Computed values

1. γ-eucryptite (LiAlSiO₄): r2SCAN meta-GGA root-mean-square displacement of lithium atoms along a at 298 K 0.108 Å, rms vibrational amplitude of Li in the b direction at 298 K 0.108 Å, Li c-axis RMS displacement at 298 K 0.125 Å, root-mean-square displacement of aluminum atoms along a at 298 K 0.077 Å, rms vibrational amplitude of Al in the b direction at 298 K 0.070 Å, Al c-axis RMS displacement at 298 K 0.075 Å
2. BiIn₂SbTe₄ (P2/m, no. 10): r2SCAN+rVV10 average frequency weighted by the Bi partial VDOS 63 1/cm, average frequency weighted by the In partial VDOS 68 1/cm, average frequency weighted by the Sb partial VDOS 76 1/cm, average frequency weighted by the Te partial VDOS 83 1/cm
3. tin(II) phosphite (Cc, no. 9): r2SCAN and r2SCAN+rVV10 highest polar longitudinal optical phonon frequency 2455 1/cm
4. ZrPd₂Pt₅ (I4/mmm, no. 139): r2SCAN meta-GGA phonon energy ħω below which 50% of the resistivity ρ(77 K) arises 12 meV
5. K4Mn3F12 (I41/amd): r2SCAN+U and HSE06 (remark: has imaginary modes) ε_∞ 2.20, refr. index 1.48, birefringence δ 0.064, reflectivity below the band gap 0.038, electronic polarisability 19.4 Å³ per formula unit, highest polar longitudinal optical phonon frequency 643 1/cm
6. CeRuSiH (P4/nmm, no. 129): r2SCAN meta-GGA mean atomic volume 16.2 Å³/atom
7. YAgCr₂O₈ (I4̄, no. 82), absolute temperature 600 K: r2SCAN meta-GGA κ_L along a in a single 100 nm grain 1.5 W m-1 K-1, b-axis κ_ph within one 100 nm crystallite 1.5 W m-1 K-1, intragrain lattice thermal conductivity along c for a grain size of 100 nm 1.1 W m-1 K-1
8. ZnMnGa₄S₈ (P4̄, no. 81), absolute temperature 300 K: r2SCAN meta-GGA κ_lat 12 W m-1 K-1, lattice thermal conductivity κ_l in the absence of isotopic disorder 12 W m-1 K-1, lattice thermal conductivity κ_L for 100 nm grains 5.0 W m-1 K-1, phonon thermal diffusivity 6.7 mm²/s, isochoric volumetric heat capacity 1.73 MJ/(m³ K), C_v-weighted anharmonic phonon linewidth as % of frequency 0.93